First-principles data

Task: estimate the TPSSh result for ordered Cd$_{0.2}$Zn$_{0.8}$Te [R3m].
Answer: calculated lowest direct bandgap 1.715 eV

Task: estimate the PBEsol result for Al2 Ga1 P2 Sb1 [Imm2].
Answer: direction-averaged hole mass m$_h$ (harmonic mean) 0.234 m₀, G$_H$ 39.50 GPa, Hill-averaged Young's modulus 100.3 GPa, ν$_H$ 0.270 and empirically estimated Vickers hardness 5.965 GPa

Task: estimate the r2SCAN result for InSbO3 [R3m].
Answer: effective mass of electrons 0.47 m₀

Q: What does r2SCAN give for the Fe-Ni-Tl compound Fe$_2$Ni$_2$Tl [R$\bar{3}$m]?
A: The calculated E$_g$ is 0.00 eV.

Q: What does vdW-DF-cx give for Cu2SnSTe2 [Cmc21] (remark: doubtful: it includes the strain energy of another functional's geometry)?
A: The formation energy is -0.15 eV atom⁻¹.

Q: What does HSE06 give for In5GaNP4As [R3]?
A: The calculated E$_g$ is 0.79 eV.

Task: estimate the PET-OMat-S (machine-learned potential) result for Ir2Si [Fm-3m] (remark: without LO-TO splitting).
Answer: ω$_{max}$(Γ) 352 cm⁻¹

Task: estimate the HSE06 result for B2 Ga1 In1 N3 Sb1 [Cm].
Answer: formation energy -0.26 eV atom⁻¹

Task: estimate the r2SCAN result for LaAgSe$_2$ (lanthanum silver selenide) [P2/m].
Answer: calculated E$_g$ 2.24 eV

Q: What does HSE06 give for RbLi2Bi [Pmmn]?
A: The volume per atom is 31.2 Å³/atom.

Q: What does LDA give for C1 Ge3 [P3m1]?
A: The volume per atom is 16.9 Å³/atom.

Q: What does PET-MAD-S 1.6 (machine-learned potential) give for MgZn$_3$Y$_2$Si$_4$ (magnesium zinc yttrium silicide) [Fmmm] (remark: doubtful: the cell and its end members may not have kept one structure)?
A: The energy of mixing ΔE$_{mix}$ (reference states: Mg$_2$YSi$_2$ and Zn$_2$YSi$_2$, both in space group P4/mmm) is -2.022 meV/atom.

Task: estimate the PBEsol result for Cu1 P3 Si2 [Imm2] ((100) in-plane biaxial strain of -2%).
Answer: strain energy 9.509 meV/atom and half-trace of the in-plane stress tensor (compression negative) -4.279 GPa

Task: estimate the MACE-MPA-0 (machine-learned potential) result for Bi2 O2 S3 Sr2 [C2/m].
Answer: volume per atom 23.6 Å³/atom

Task: estimate the Stillinger-Weber (force field) result for CdZn4S4Se [R3m] (remark: without LO-TO splitting).
Answer: ω$_{max}$(Γ) 459 cm⁻¹

Q: What does HSE06 give for Ni$_2$Zn$_2$Ge (nickel zinc germanide) [P$\bar{3}$m1] (remark: doubtful: the average over energy may be far from the value at the Fermi level itself, and can even change the other way)?
A: The density of states N(E) averaged over approximately E$_F$ ± 0.2 eV is 0.341 states/eV per atom.